formula & space group & case & theory & remark & result \\
\hline
MgCu$_2$SiS$_4$ & Pmn2$_1$, #31 & Ag-on-Cu substitution, 12.5% Ag-doped & HSE06 hybrid DFT & - & a 7.586 Å; length of lattice vector b 6.528 Å; length of lattice vector c 6.240 Å; doped-site bond distance d$_{avg}$, averaged over the 4 nearest neighbours 2.513 Å; change in average atomic volume 1.784 % \\
Mg6PtAg2 & P-3m1 & (10-10) surface, 16.2 Å film & HSE06 hybrid DFT & doubtful: the cells may differ in a second way, such as a distortion that only some of them made, so their differences needn't come from the stated change & E$_{vac}$ − E$_F$ 3.61 eV \\